DFT results

r2SCAN meta-GGA predicts that a P substitutional on N (P_N) (site 2 of 3) in Nb3CN2 [P-6m2] (1 out of 16) has a lattice constant a of 3.006 angstrom, a c lattice constant of 17.32 angstrom, a mean distance between the dopant and its 6 nearest neighbours of 2.363 angstrom and an atomic volume change ΔΩ/Ω_0 of 2.079 %. r2SCAN meta-GGA gives a Te substitutional on Sb (Te_Sb) (site 6 of 8) in In2Ga3Al3Sb8 [P1] (1 out of 16) a lattice constant a of 4.429 angstrom, a b lattice parameter of 7.699 angstrom, a c lattice constant of 15.16 angstrom, a mean distance between the dopant and its 4 nearest neighbours of 2.824 angstrom and an atomic volume change ΔΩ/Ω_0 of 0.933 %. r2SCAN meta-GGA gives a Pb substitutional on Ge (Pb_Ge) in Mg3Sc3CuGe2 [P31m] (1 out of 6) a lattice constant a of 7.044 angstrom, a c lattice constant of 4.064 angstrom, a mean distance between the dopant and its 9 nearest neighbours of 2.943 angstrom and an atomic volume change ΔΩ/Ω_0 of 2.448 %. r2SCAN meta-GGA predicts that a Se substitutional on Cd (Se_Cd) in Cd2SnO4 [Pbam] (1 out of 8) has a lattice constant a of 5.641 angstrom, a b lattice parameter of 10.11 angstrom, a c lattice constant of 3.195 angstrom, a mean distance between the dopant and its 6 nearest neighbours of 2.443 angstrom and an atomic volume change ΔΩ/Ω_0 of 2.535 %. HSE06 hybrid DFT gives a Rb substitutional on Cs (Rb_Cs) (site 2 of 2) in Cs3As2Cl9 [P-3m1] (1 out of 6) a lattice constant a of 7.567 angstrom, a c lattice constant of 9.059 angstrom, a mean distance between the dopant and its 12 nearest neighbours of 3.721 angstrom and an atomic volume change ΔΩ/Ω_0 of -0.988 %. DFT (PBEsol) predicts that a Gd substitutional on La (Gd_La) in LaCoC [P4_2/mmc] (1 out of 8) has a lattice constant a of 3.615 angstrom, a c lattice constant of 7.556 angstrom, a mean distance between the dopant and its 4 nearest neighbours of 2.549 angstrom and an atomic volume change ΔΩ/Ω_0 of -1.278 %. HSE06 hybrid DFT gives an Y substitutional on La (Y_La) in monoclinic LaTaO4 (Y doping level: 12.5%) a lattice constant a of 7.692 angstrom, a b lattice parameter of 5.533 angstrom, a c lattice constant of 7.759 angstrom, a mean distance between the dopant and its 8 nearest neighbours of 2.478 angstrom and an atomic volume change ΔΩ/Ω_0 of -0.892 %. r2SCAN meta-GGA gives a Te substitutional on Sb (Te_Sb) in In5NAs3Sb [R3m] (1 out of 4) a lattice constant a of 4.235 angstrom, a c lattice constant of 52.39 angstrom, a mean distance between the dopant and its 4 nearest neighbours of 2.868 angstrom and an atomic volume change ΔΩ/Ω_0 of 0.542 %. r2SCAN+D3(BJ) gives Te substituting for Se in SbSeCl [P63mc] (1 in 18) a lattice constant a of 3.993 angstrom, a c lattice constant of 12.29 angstrom, a mean distance between the dopant and its 3 nearest neighbours of 2.939 angstrom and an atomic volume change ΔΩ/Ω_0 of 0.808 %. r2SCAN meta-GGA gives B substituting for N (next to 3 Nb and 3 Ta) in Ta2Nb3CN4 [P-6m2] (1 in 16) a lattice constant a of 2.980 angstrom, a c lattice constant of 14.36 angstrom, a mean distance between the dopant and its 6 nearest neighbours of 2.253 angstrom and an atomic volume change ΔΩ/Ω_0 of 0.826 %. r2SCAN meta-GGA predicts that a Zn substitutional on Sn (Zn_Sn) (site 3 of 3) in Ca2Ag3AlSn4 [C222] (1 out of 12) has a lattice constant a of 6.199 angstrom, a b lattice parameter of 6.234 angstrom, a c lattice constant of 12.33 angstrom, a mean distance between the dopant and its 5 nearest neighbours of 2.618 angstrom and an atomic volume change ΔΩ/Ω_0 of -1.423 %. r2SCAN meta-GGA gives Sr2Au2Bi [Cmmm] a lattice constant a of 4.757 angstrom, a b lattice parameter of 15.56 angstrom, a c lattice constant of 3.840 angstrom, a density ρ of 9.092 g/cm^3, an average nearest-neighbor distance of 3.054 angstrom and a shortest interatomic distance d_min of 2.803 angstrom. r2SCAN meta-GGA predicts that ZrNiAuAl [P-6m2] has a lattice constant a of 4.254 angstrom and a c lattice constant of 8.388 angstrom. r2SCAN meta-GGA predicts that a Ge substitutional on Pb (Ge_Pb) in pyrite-type PbO2 (Ge doping level: 6.25%) has a lattice constant a of 5.322 angstrom, a mean distance between the dopant and its 6 nearest neighbours of 1.942 angstrom and an atomic volume change ΔΩ/Ω_0 of -2.479 %. r2SCAN meta-GGA gives Ga4Al4N7As [Cm] a lattice constant a of 21.95 angstrom, a b lattice parameter of 3.243 angstrom and a c lattice constant of 5.641 angstrom. r2SCAN meta-GGA predicts that a S substitutional on C (S_C) in Ti2C [Fd-3m] (S doping level: 6.25%) has a lattice constant a of 8.673 angstrom, a mean distance between the dopant and its 6 nearest neighbours of 2.301 angstrom and an atomic volume change ΔΩ/Ω_0 of 1.579 %.